Computed values

At the SevenNet-0 (machine-learned potential) level, Nb₂HfO₆ (niobium hafnium oxide) (P4₂/mnm) shows a ΔEf of -2.8 eV atom⁻¹.

According to vdW-DF-cx, a (110)-oriented surface of ordered TiGa₀.₅Al₀.₅ (Pmmm) (thickness t = 11.6 Å) has a WF of 4.1 eV.

At the PBEsol level, the (010) surface of Ga5AsSb4 (Cm) (6.4 Å film) shows a mean NN distance of 2.569 Å, a vertical distance between the film's topmost and bottommost nuclei of 4.891 Å and a min. internuclear distance of 2.439 Å.

According to r2SCAN+D3(BJ), the (101) surface of rutile SnO2 (P42/mnm) (10.8 Å film) has a surface formation energy of 1.9 J/m².